DFT results

Ru5Rh (C2/m); r²SCAN; minimum distance from Rh to its nearest neighbors: 2.625 angstrom; maximum first-shell Rh–neighbour separation r_max: 2.734 angstrom
WCo4Rh4 (Cm); PBEsol; minimum distance from Rh to its nearest neighbors: 2.526 angstrom; maximum first-shell Rh–neighbour separation r_max: 2.665 angstrom
LaYRh2In4 (C2/m), under 4.5 GPa; r²SCAN (remark: doubtful); minimum distance from Rh to its nearest neighbors: 2.681 angstrom